First-principles data

Compound & Space group & Method & Result \\
\hline
Al2 N1 P1 & R3m & MACE-MPA-0 (machine-learned potential) & isotropic shear modulus μ (Hill approximation) 53.11 GPa; E_VRH 137.8 GPa; C11 174.6 GPa; C12 76.63 GPa; C13 67.12 GPa; C33 262.1 GPa \\
As1 Cd1 I1 Zn1 & R3m & DFT-HSE06 & calculated electronic band gap 0.52 eV \\